We ran DFT-r2SCAN on Ti3S in Cmcm and found that its net magnetization is 0.00 Bohr magnetons per atom.

We ran strained cells' levels (r2SCAN, without spin-orbit coupling) on arsenic pentasulfide in Fdd2, #43 and found that its hole deformation potential Ξh is 1.4 eV.

When Y2MoO5 in Pnma is calculated with r2SCAN+U, the ΔHf is -3.24 eV/atom.

When the (110) surface of CuMg2GaS4 in Pmn21 is calculated with DFT-r2SCAN, the surface energy γ is 0.50 J m⁻².